HBr/a-SiO2 (dried surface, strained exposed Si, 1.4 free OH nm⁻²), coverage 0.69 per nm², intact | HSE06-D3//r2SCAN+rVV10 (remark: the same calculation in r2SCAN+rVV10 missed its lab check; one small patch, and a learned potential made the glass; the surface is metastable, as it has a lower form) | ΔE_ads (negative means binding) -0.49 eV